First-principles data

Formula & Case & Theory & Remark & N↑ − N↓ summed over all Hf atoms [electrons] & N↑ − N↓ summed over all N atoms [electrons] & N↑ − N↓ summed over all O atoms [electrons] & N↑ − N↓ summed over all Zr atoms [electrons] \\
\hline
ferroelectric orthorhombic hafnia & defect pair of a nitrogen-for-oxygen substitution and a zirconium-for-hafnium substitution (NO–ZrHf), charge 0, spin 1/2, on the O site with 3 Hf at a mean 2.10 Å, about C1 symmetry & HSE06 hybrid DFT & the electron may be partly the host's own & -0.01 & 0.84 & 0.17 & -0.01 \\